DFT results

formula, symmetry, case, method, remark, result
N5Ta4, I4/m, dilute solid solution of copper, r²SCAN, it replaces Ta, solution energy referenced to the solute chemical potential at saturation 1.61 eV; ΔV 0.2 Å³ per solute atom
MgxZn1−xSiP2 (x = 0.375), I-42d, random solid solution, r²SCAN, -, formation energy from the elements -0.44 eV atom⁻¹
Pd3S(112) surface, Cmcm, "Pd termination above S, Pd and 2 Pd", r²SCAN, -, work function φ 5.16 eV
L12 AlTi3(110) surface, Pm-3m, "2 Ti termination above TiAl and, on the other side, TiAl termination above 2 Ti", r²SCAN, -, mean surface energy γ 2.20 J/m^2; directionally averaged mean tensile surface stress f 1.2 N/m